Calculated properties

Mg₄SnS₄Te [No. 160] was studied in HSE06 (remark: doubtful), where its electron effective mass equals 0.40 electron masses.

Within SG4, NiSe6Br2 [P-1] (remark: doubtful) is found to have an electron effective mass of 0.90 electron masses.